## hexagonal ScAuAl (space group No. 190), biaxial ε_∥ = -0.8%, (10-10) plane
DFT (PBEsol) results
calculated band gap: 0.00 eV

## CdZn3GeO6 (space group R3m)
DFT (r2SCAN) results
remark: doubtful: the gap is so narrow that the bands may be inverted
electron effective mass: 0.10 electron masses

## Sc2CoGa (space group P4/mmm)
DFT (PBEsol) results
magnetocrystalline anisotropy per volume (positive for an easy axis): 0.018 MJ/m³
orbital moment of the most magnetic element: 0.035 μB
Poisson's ratio (Hill average): 0.289
longitudinal speed of sound in a polycrystal: 5.517 km/s
transverse speed of sound in a polycrystal: 3.005 km/s
elastic Debye temperature: 392.1 K

## monoclinic Hf2Mo (space group No. 12), with the lattice vectors of Ti2Mo
DFT (r2SCAN) results
density of states within about 0.2 eV of the Fermi level: 0.758 states/eV per atom

## tetragonal PbZn4Se5 (space group No. 119)
DFT (r2SCAN) results
calculated smallest direct gap: 1.667 eV

## cubic Ag4PbBi (space group No. 216)
TM results
volume: 20.9 Å³ per atom

## Ni12AlSb3 (space group P4/mmm), on the lattice of Ni12AlAs3
SevenNet-0 (machine-learned potential) results
elastic constant C44: 91.22 GPa
Poisson's ratio (Hill average): 0.379
longitudinal speed of sound in a polycrystal: 6.222 km/s
transverse speed of sound in a polycrystal: 2.744 km/s
elastic Debye temperature: 409.8 K

## rhombohedral MgScS2 (space group No. 166)
SCAN results
formation energy: -1.82 eV per atom